Calculated properties

crystal & space group & case & method & density of states within about 0.4 eV of the Fermi energy [states/eV per atom] \\
\hline
Ta$_{3}$W$_{3}$B$_{4}$ & C2 & Va$_{B}^{0}$ center (site 3 of 3), 30-atom cell & r²SCAN & 0.291 \\